Formula & Space group & Method & Result \\
\hline
Al6RbCsGe2Sb4 & C2/c, monoclinic & r²SCAN & phonon mean free path at which the normalized cumulative κ_L reaches 0.5 (BTE with r2SCAN, T = 300 K) 28.7 nm; relative weight of four-phonon processes in the scattering of heat-conducting phonons at 300 K (r2SCAN Boltzmann transport) 9.0 % \\
Sc2GeO5 & C2/c, monoclinic & r²SCAN & phonon mean free path at which the normalized cumulative κ_L reaches 0.5 (BTE with r2SCAN, T = 300 K) 82.1 nm; relative weight of four-phonon processes in the scattering of heat-conducting phonons at 300 K (r2SCAN Boltzmann transport) 3.1 % \\
vanadium chromium manganese silicide V2CrMnSi & P212121, orthorhombic & r²SCAN & phonon mean free path at which the normalized cumulative κ_L reaches 0.5 (BTE with r2SCAN, T = 300 K) 33.0 nm; relative weight of four-phonon processes in the scattering of heat-conducting phonons at 300 K (r2SCAN Boltzmann transport) 3.0 % \\
NiGeS & Pmn21, orthorhombic & r2SCAN+rVV10 & phonon mean free path at which the normalized cumulative κ_L reaches 0.5 (BTE with r2SCAN, T = 300 K) 87.8 nm; relative weight of four-phonon processes in the scattering of heat-conducting phonons at 300 K (r2SCAN Boltzmann transport) 3.0 % \\
magnesium iridium oxide Mg3IrO6 & R-3, rhombohedral & r²SCAN & phonon mean free path at which the normalized cumulative κ_L reaches 0.5 (BTE with r2SCAN, T = 300 K) 42.8 nm; relative weight of four-phonon processes in the scattering of heat-conducting phonons at 300 K (r2SCAN Boltzmann transport) 4.9 %; κ_lat/α_linear (r2SCAN, 300 K) 0.59 MW/m \\
indium aluminum oxide InAl11O17 & P63/mmc, hexagonal & r²SCAN & phonon mean free path at which the normalized cumulative κ_L reaches 0.5 (BTE with r2SCAN, T = 300 K) 16.3 nm; relative weight of four-phonon processes in the scattering of heat-conducting phonons at 300 K (r2SCAN Boltzmann transport) 12.0 % \\
SbAs3O6 & P4332, cubic & r2SCAN+rVV10 & phonon mean free path at which the normalized cumulative κ_L reaches 0.5 (BTE with r2SCAN, T = 300 K) 24.0 nm; relative weight of four-phonon processes in the scattering of heat-conducting phonons at 300 K (r2SCAN Boltzmann transport) 6.1 % \\
Sn2Cd2Sb3P & C2, monoclinic & r2SCAN+rVV10 & phonon mean free path at which the normalized cumulative κ_L reaches 0.5 (BTE with r2SCAN, T = 300 K) 160.5 nm; relative weight of four-phonon processes in the scattering of heat-conducting phonons at 300 K (r2SCAN Boltzmann transport) 15.8 % \\
Bi4Te3S3 & R3m, rhombohedral & r2SCAN+rVV10 & phonon mean free path at which the normalized cumulative κ_L reaches 0.5 (BTE with r2SCAN, T = 300 K) 41.6 nm; r2SCAN-BTE orientationally averaged lattice thermal conductivity at 300 K in the isotopically pure limit 1.61 W/m-K; relative weight of four-phonon processes in the scattering of heat-conducting phonons at 300 K (r2SCAN Boltzmann transport) 9.8 % \\
MnSmSbO & P4/nmm, tetragonal & r²SCAN & phonon mean free path at which the normalized cumulative κ_L reaches 0.5 (BTE with r2SCAN, T = 300 K) 22.8 nm; relative weight of four-phonon processes in the scattering of heat-conducting phonons at 300 K (r2SCAN Boltzmann transport) 8.5 % \\
W4Li2O8I3Br7 & P-1, triclinic & r2SCAN+rVV10 & phonon mean free path at which the normalized cumulative κ_L reaches 0.5 (BTE with r2SCAN, T = 300 K) 7.9 nm; r2SCAN-BTE orientationally averaged lattice thermal conductivity at 300 K in the isotopically pure limit 2.59 W/m-K; relative weight of four-phonon processes in the scattering of heat-conducting phonons at 300 K (r2SCAN Boltzmann transport) 12.0 %; maximum directional lattice thermal conductivity at 300 K from the Boltzmann transport equation with r2SCAN 3.85 W/m-K \\
lead platinum selenide PbPtSe3 & Cmcm, orthorhombic & r2SCAN+rVV10 & phonon mean free path at which the normalized cumulative κ_L reaches 0.5 (BTE with r2SCAN, T = 300 K) 14.4 nm; relative weight of four-phonon processes in the scattering of heat-conducting phonons at 300 K (r2SCAN Boltzmann transport) 10.5 % \\
CeCmO4 & P21/m, monoclinic & r²SCAN & phonon mean free path at which the normalized cumulative κ_L reaches 0.5 (BTE with r2SCAN, T = 300 K) 8.8 nm; relative weight of four-phonon processes in the scattering of heat-conducting phonons at 300 K (r2SCAN Boltzmann transport) 5.2 % \\
CeHf7O16 & P-1 & r²SCAN & phonon mean free path at which the normalized cumulative κ_L reaches 0.5 (BTE with r2SCAN, T = 300 K) 30.4 nm; relative weight of four-phonon processes in the scattering of heat-conducting phonons at 300 K (r2SCAN Boltzmann transport) 6.5 % \\
Mn3GeO8 & Pm & r²SCAN & phonon mean free path at which the normalized cumulative κ_L reaches 0.5 (BTE with r2SCAN, T = 300 K) 91.0 nm; relative weight of four-phonon processes in the scattering of heat-conducting phonons at 300 K (r2SCAN Boltzmann transport) 2.2 % \\
monoclinic gadolinium(III) oxide & C2/m, monoclinic & r²SCAN & phonon mean free path at which the normalized cumulative κ_L reaches 0.5 (BTE with r2SCAN, T = 300 K) 18.7 nm; relative weight of four-phonon processes in the scattering of heat-conducting phonons at 300 K (r2SCAN Boltzmann transport) 16.7 % \\
zirconium nickel germanide ZrNiGe & P-62m, hexagonal & r²SCAN & phonon mean free path at which the normalized cumulative κ_L reaches 0.5 (BTE with r2SCAN, T = 300 K) 15.1 nm; relative weight of four-phonon processes in the scattering of heat-conducting phonons at 300 K (r2SCAN Boltzmann transport) 7.0 %; κ_L(isotopically pure)/κ_L(natural) − 1 (r2SCAN, 300 K) 4.2 % \\
MnPt3O8 & P2/m & r²SCAN & phonon mean free path at which the normalized cumulative κ_L reaches 0.5 (BTE with r2SCAN, T = 300 K) 182.0 nm; relative weight of four-phonon processes in the scattering of heat-conducting phonons at 300 K (r2SCAN Boltzmann transport) 4.2 % \\
MnBaAsF & P4/nmm, tetragonal & r²SCAN & phonon mean free path at which the normalized cumulative κ_L reaches 0.5 (BTE with r2SCAN, T = 300 K) 29.5 nm; relative weight of four-phonon processes in the scattering of heat-conducting phonons at 300 K (r2SCAN Boltzmann transport) 7.2 % \\
Ge2Te3 & P-31m & r2SCAN+rVV10 & phonon mean free path at which the normalized cumulative κ_L reaches 0.5 (BTE with r2SCAN, T = 300 K) 30.6 nm; relative weight of four-phonon processes in the scattering of heat-conducting phonons at 300 K (r2SCAN Boltzmann transport) 6.0 % \\
chromium rhodium oxide CrRh3O6 & Pc, monoclinic & r²SCAN & phonon mean free path at which the normalized cumulative κ_L reaches 0.5 (BTE with r2SCAN, T = 300 K) 129.6 nm; relative weight of four-phonon processes in the scattering of heat-conducting phonons at 300 K (r2SCAN Boltzmann transport) 1.0 % \\
thallium copper hafnium sulfide TlCuHfS3 & Pnma, orthorhombic & r²SCAN & phonon mean free path at which the normalized cumulative κ_L reaches 0.5 (BTE with r2SCAN, T = 300 K) 5.7 nm; r2SCAN-BTE orientationally averaged lattice thermal conductivity at 300 K in the isotopically pure limit 0.94 W/m-K; relative weight of four-phonon processes in the scattering of heat-conducting phonons at 300 K (r2SCAN Boltzmann transport) 19.0 % \\
V5Se2S6 & C2/m, monoclinic & r²SCAN & phonon mean free path at which the normalized cumulative κ_L reaches 0.5 (BTE with r2SCAN, T = 300 K) 58.7 nm; relative weight of four-phonon processes in the scattering of heat-conducting phonons at 300 K (r2SCAN Boltzmann transport) 3.0 % \\
erbium tungsten boride ErWB4 & P6/mmm, hexagonal & r²SCAN & phonon mean free path at which the normalized cumulative κ_L reaches 0.5 (BTE with r2SCAN, T = 300 K) 91.1 nm; relative weight of four-phonon processes in the scattering of heat-conducting phonons at 300 K (r2SCAN Boltzmann transport) 9.6 % \\
calcium gallium oxide Ca5Ga6O14 & Cmc21, orthorhombic & r²SCAN & phonon mean free path at which the normalized cumulative κ_L reaches 0.5 (BTE with r2SCAN, T = 300 K) 31.0 nm; relative weight of four-phonon processes in the scattering of heat-conducting phonons at 300 K (r2SCAN Boltzmann transport) 13.6 % \\
SbAsTe3 & Pnma, orthorhombic & r2SCAN+rVV10 & phonon mean free path at which the normalized cumulative κ_L reaches 0.5 (BTE with r2SCAN, T = 300 K) 16.1 nm; r2SCAN-BTE orientationally averaged lattice thermal conductivity at 300 K in the isotopically pure limit 0.82 W/m-K; relative weight of four-phonon processes in the scattering of heat-conducting phonons at 300 K (r2SCAN Boltzmann transport) 10.6 %; maximum directional lattice thermal conductivity at 300 K from the Boltzmann transport equation with r2SCAN 1.43 W/m-K \\
ZnCoS2 & P-4m2 & r2SCAN+rVV10 & phonon mean free path at which the normalized cumulative κ_L reaches 0.5 (BTE with r2SCAN, T = 300 K) 332.5 nm; relative weight of four-phonon processes in the scattering of heat-conducting phonons at 300 K (r2SCAN Boltzmann transport) 20.3 % \\
Cr2AlGa2La3O12 & I-42d, tetragonal & r²SCAN & phonon mean free path at which the normalized cumulative κ_L reaches 0.5 (BTE with r2SCAN, T = 300 K) 250.8 nm; relative weight of four-phonon processes in the scattering of heat-conducting phonons at 300 K (r2SCAN Boltzmann transport) 2.7 % \\
lutetium chromium thorium oxide Lu2CrTh3O12 & P-42m, tetragonal & r²SCAN & phonon mean free path at which the normalized cumulative κ_L reaches 0.5 (BTE with r2SCAN, T = 300 K) 15.9 nm; r2SCAN-BTE orientationally averaged lattice thermal conductivity at 300 K in the isotopically pure limit 5.55 W/m-K; relative weight of four-phonon processes in the scattering of heat-conducting phonons at 300 K (r2SCAN Boltzmann transport) 9.6 % \\
mercury cadmium oxide HgCd5O6 & C2/m, monoclinic & r²SCAN & phonon mean free path at which the normalized cumulative κ_L reaches 0.5 (BTE with r2SCAN, T = 300 K) 25.7 nm; relative weight of four-phonon processes in the scattering of heat-conducting phonons at 300 K (r2SCAN Boltzmann transport) 10.7 % \\
VW6O12 & R-3 & r²SCAN & phonon mean free path at which the normalized cumulative κ_L reaches 0.5 (BTE with r2SCAN, T = 300 K) 198.6 nm; relative weight of four-phonon processes in the scattering of heat-conducting phonons at 300 K (r2SCAN Boltzmann transport) 2.2 %; ratio of polycrystalline to single-crystal lattice thermal conductivity for 50 nm grains at 300 K in r2SCAN 26 % \\
magnesium vanadium sulfide Mg3VS4 & P-6m2, hexagonal & r2SCAN+rVV10 & phonon mean free path at which the normalized cumulative κ_L reaches 0.5 (BTE with r2SCAN, T = 300 K) 15.8 nm; relative weight of four-phonon processes in the scattering of heat-conducting phonons at 300 K (r2SCAN Boltzmann transport) 12.0 % \\